Mn2NiAuSb2 (space group R3m, No. 160)
functional: PET-OMat-S (machine-learned potential)
E_form: -0.09 eV per atom